Computed values

Crystal	Symmetry	Method	D(E) averaged from about 0.4 eV below to about 0.4 eV above E_F [states/eV per atom]
Ta6VRu	I4/mmm	optB88-vdW	0.981